Computed values

A periodically ordered alloy containing 1 Be_Ge per 16 Ge lattice sites in germanium (Ge) (Fd-3m) (cell formula Ge15Be, SG R3m, charge 0, tensile axis [111], other σij = 0) was studied in RPBE, where its true stress σ at a tensile strain of 15% equals 11.0 GPa, its true stress σ at a tensile strain of 17.5% equals 11.8 GPa, its true stress σ at a tensile strain of 20% equals 12.1 GPa, its true stress σ at a tensile strain of 22.5% equals 12.0 GPa and its true stress σ at a tensile strain of 25% equals 5.12 GPa.
Within r2SCAN meta-GGA, zirconium diboride (ZrB2) (P6/mmm) (AlB2 prototype, [0001] tensile loading, all other stresses zero) is found to have a true stress σ at a tensile strain of 15% of 41.9 GPa, a true stress σ at a tensile strain of 17.5% of 45.7 GPa, a true stress σ at a tensile strain of 20% of 48.9 GPa, a true stress σ at a tensile strain of 22.5% of 51.5 GPa, a true stress σ at a tensile strain of 25% of 53.4 GPa and a true stress σ at a tensile strain of 27.5% of 54.5 GPa.
Within r2SCAN meta-GGA, a periodically ordered alloy containing 1 Sc_Mo per 16 Mo lattice sites in molybdenum (Mo) (Im-3m) (charge-neutral Mo15Sc cell with Pm-3m symmetry, uniaxial tensile loading along [100], all other stress components relaxed to zero) is found to have a true stress σ at a tensile strain of 1% of 3.69 GPa, a true stress σ at a tensile strain of 2.5% of 8.81 GPa, a true stress σ at a tensile strain of 5% of 16.0 GPa, a true stress σ at a tensile strain of 7.5% of 21.7 GPa, a true stress σ at a tensile strain of 10% of 26.2 GPa and a true stress σ at a tensile strain of 12.5% of 28.8 GPa.
lithium fluoride (LiF) (Fm-3m) ([100] tensile deformation with full transverse and shear relaxation) was studied in GGA-PBEsol, where its true stress σ at a tensile strain of 1% equals 0.98 GPa, its true stress σ at a tensile strain of 2.5% equals 2.23 GPa, its true stress σ at a tensile strain of 5% equals 3.84 GPa and its true stress σ at a tensile strain of 7.5% equals 4.96 GPa.
Within GGA-PBEsol, a periodically ordered alloy containing 1 Cu_Ru per 16 Ru lattice sites in ruthenium (Ru) (P63/mmc) (cell formula Ru15Cu, SG P-6m2, charge 0, tensile axis [0001], other σij = 0) is found to have a true stress σ at a tensile strain of 1% of 5.29 GPa, a true stress σ at a tensile strain of 2.5% of 12.7 GPa, a true stress σ at a tensile strain of 5% of 23.3 GPa, a true stress σ at a tensile strain of 7.5% of 31.5 GPa, a true stress σ at a tensile strain of 10% of 35.2 GPa and a true stress σ at a tensile strain of 12.5% of 35.9 GPa.
Within GGA-PBEsol, calcium oxide (CaO) (Fm-3m) ([110] tensile deformation with full transverse and shear relaxation) (remark: past the first instability in r2SCAN) is found to have a true stress σ at a tensile strain of 17.5% of 21.6 GPa, a true stress σ at a tensile strain of 20% of 22.8 GPa, a true stress σ at a tensile strain of 22.5% of 23.7 GPa, a true stress σ at a tensile strain of 25% of 24.2 GPa, a true stress σ at a tensile strain of 27.5% of 24.5 GPa and a true stress σ at a tensile strain of 30% of 24.5 GPa.
Within r2SCAN meta-GGA, molybdenum disilicide (MoSi2) (P6222) (C40-type, [0001] tensile loading, transverse and shear stresses relaxed) (remark: treated as a metal, though r2SCAN gives it a small gap) is found to have a true stress σ at a tensile strain of 1% of 3.71 GPa, a true stress σ at a tensile strain of 2.5% of 8.70 GPa, a true stress σ at a tensile strain of 5% of 15.7 GPa, a true stress σ at a tensile strain of 7.5% of 21.2 GPa, a true stress σ at a tensile strain of 10% of 25.4 GPa and a true stress σ at a tensile strain of 12.5% of 28.5 GPa.
Within GGA-PBEsol, ZnTe (F-43m) (in tension along [100], other stresses relaxed) is found to have a true stress σ at a tensile strain of 15% of 7.59 GPa, a true stress σ at a tensile strain of 17.5% of 8.90 GPa, a true stress σ at a tensile strain of 20% of 10.1 GPa, a true stress σ at a tensile strain of 22.5% of 11.3 GPa, a true stress σ at a tensile strain of 25% of 12.4 GPa and a true stress σ at a tensile strain of 27.5% of 13.4 GPa.
ZrSi2 (Cmcm) (C49 structure, axes c < a < b, in tension along [010], other stresses relaxed) was studied in GGA-PBEsol, where its true stress σ at a tensile strain of 15% equals 17.7 GPa, its true stress σ at a tensile strain of 17.5% equals 19.4 GPa, its true stress σ at a tensile strain of 20% equals 20.4 GPa, its true stress σ at a tensile strain of 21.2% equals 20.4 GPa, its true stress σ at a tensile strain of 22.5% equals 20.3 GPa and its true stress σ at a tensile strain of 25% equals 18.8 GPa.
Within r2SCAN meta-GGA, nickel monoaluminide (NiAl) (Pm-3m) ([210] tensile deformation with full transverse and shear relaxation) is found to have a true stress σ at a tensile strain of 1% of 1.59 GPa, a true stress σ at a tensile strain of 2.5% of 3.57 GPa, a true stress σ at a tensile strain of 5% of 6.45 GPa, a true stress σ at a tensile strain of 7.5% of 8.56 GPa, a true stress σ at a tensile strain of 10% of 10.1 GPa and a true stress σ at a tensile strain of 12.5% of 11.6 GPa.
cobalt (Co) (P63/mmc) (under uniaxial strain perpendicular to (11-20), in-plane lattice parameters fixed) was studied in GGA-PBEsol (remark: past the first instability in PBEsol), where its true stress σ at a tensile strain of 60% equals 33.6 GPa.
Within r2SCAN meta-GGA, cadmium sulfide (CdS) (F-43m) ([100] tensile deformation with full transverse and shear relaxation) is found to have a true stress σ at a tensile strain of 15% of 6.35 GPa, a true stress σ at a tensile strain of 17.5% of 7.84 GPa, a true stress σ at a tensile strain of 20% of 9.42 GPa and a true stress σ at a tensile strain of 22.5% of 11.1 GPa.
cadmium telluride (CdTe) (F-43m) (under uniaxial strain perpendicular to (110), in-plane lattice parameters fixed) was studied in r2SCAN meta-GGA, where its true stress σ at a tensile strain of 1.2% equals 0.74 GPa, its true stress σ at a tensile strain of 3% equals 1.77 GPa, its true stress σ at a tensile strain of 6% equals 3.34 GPa, its true stress σ at a tensile strain of 9% equals 4.64 GPa, its true stress σ at a tensile strain of 12% equals 5.64 GPa and its true stress σ at a tensile strain of 15% equals 6.33 GPa.
A periodically ordered alloy containing 1 S_W per 16 W lattice sites in tungsten (W) (Im-3m) (cell formula W15S, SG P4mm, charge 0, tensile axis [100], other σij = 0) was studied in RPBE (remark: the cell distorts with no load, and only one orientation of that was followed), where its true stress σ at a tensile strain of 11% equals 20.1 GPa, its true stress σ at a tensile strain of 12.5% equals 19.8 GPa and its true stress σ at a tensile strain of 15% equals 19.7 GPa.
Within r2SCAN meta-GGA, vanadium nitride (VN) (Fm-3m) ([111] tensile deformation with full transverse and shear relaxation) (remark: in r2SCAN the structure is unstable, or nearly so, even before it's strained) is found to have a true stress σ at a tensile strain of 1% of 3.84 GPa, a true stress σ at a tensile strain of 2.5% of 9.26 GPa, a true stress σ at a tensile strain of 5% of 17.4 GPa, a true stress σ at a tensile strain of 7.5% of 24.3 GPa, a true stress σ at a tensile strain of 10% of 30.2 GPa and a true stress σ at a tensile strain of 12.5% of 36.5 GPa.
BP (F-43m) (in tension along [111], other stresses relaxed) was studied in GGA-PBEsol, where its true stress σ at a tensile strain of 1% equals 4.03 GPa, its true stress σ at a tensile strain of 2.5% equals 9.74 GPa, its true stress σ at a tensile strain of 5% equals 18.3 GPa, its true stress σ at a tensile strain of 7.5% equals 25.5 GPa, its true stress σ at a tensile strain of 10% equals 31.2 GPa and its true stress σ at a tensile strain of 12.5% equals 35.3 GPa.
Within r2SCAN meta-GGA, ZrO2 (P42/nmc) (tetragonal structure, in tension along [100], other stresses relaxed) (remark: past the first instability in r2SCAN) is found to have a true stress σ at a tensile strain of 32.5% of 27.9 GPa, a true stress σ at a tensile strain of 35% of 28.0 GPa, a true stress σ at a tensile strain of 37.5% of 27.8 GPa and a true stress σ at a tensile strain of 40% of 27.3 GPa.
Within r2SCAN meta-GGA, zirconium nitride (ZrN) (Fm-3m) ([211] tensile deformation with full transverse and shear relaxation) is found to have a true stress σ at a tensile strain of 15% of 35.1 GPa, a true stress σ at a tensile strain of 16% of 35.1 GPa, a true stress σ at a tensile strain of 17.5% of 34.9 GPa and a true stress σ at a tensile strain of 20% of 32.9 GPa.
tin disulfide (SnS2) (P-3m1) (1T polytype, pulled in tension in the [0001] direction, other stresses relaxed) was studied in r2SCAN+rVV10, where its true stress σ at a tensile strain of 10% equals 1.26 GPa, its true stress σ at a tensile strain of 11.2% equals 1.27 GPa, its true stress σ at a tensile strain of 12.5% equals 1.26 GPa, its true stress σ at a tensile strain of 15% equals 1.23 GPa and its true stress σ at a tensile strain of 17.5% equals 1.16 GPa.